Compound	Theory	Remark	Log10 of the rate constant in cm³ molecule⁻¹ s⁻¹ (100 °C, high-pressure limit)	Log10 of the rate constant in cm³ molecule⁻¹ s⁻¹ (200 °C, high-pressure limit)	Log10 of the rate constant in cm³ molecule⁻¹ s⁻¹ (300 °C, high-pressure limit)	Log10 of the rate constant in cm³ molecule⁻¹ s⁻¹ (400 °C, high-pressure limit)
the gas-phase protolysis Sn(NH2)Cl3 + NH3 → Sn(NH2)2Cl2 + HCl	transition-state theory with Eckart tunneling on PW6B95-D3(BJ)//ωB97X-D3(BJ)	the same calculation in ωB97M-V missed its lab check on rates	-20.8	-19.3	-18.3	-17.6